DFT results

Calculations on the gas-phase reaction Mo(CO)5 + SiF(OH)(OSiH3)2 → MoH(OSiF(OSiH3)2)(CO)5 (second reactant: a molecular model of a silanol beside a fluoride; surface modeled: silica) with PBE0-D3(BJ)//ωB97X-D3(BJ) (remark: not checked against measurements) yield a 298 K activation enthalpy for the singlet channel measured from the separated-reactant asymptote of 71.9 kJ mol⁻¹.